PBEsol + transition-state theory with r²SCAN vibrations run on Ni2Si (dinickel silicide) (space group Pnma), stoichiometric compound (remark: the same calculation in r2SCAN missed its lab check on diffusion in compounds; a lower path may exist) finished: activation energy for net-transport (not tracer) diffusion of Ni along the a axis at 300 °C = 2.30 eV, log10 of the mass-transport (non-tracer) diffusion coefficient of Ni along the a axis in cm²/s at 100 °C = -32.9, log10 of the mass-transport (non-tracer) diffusion coefficient of Ni along the a axis in cm²/s at 300 °C = -22.1, log10 of the mass-transport (non-tracer) diffusion coefficient of Ni along the a axis in cm²/s at 400 °C = -19.1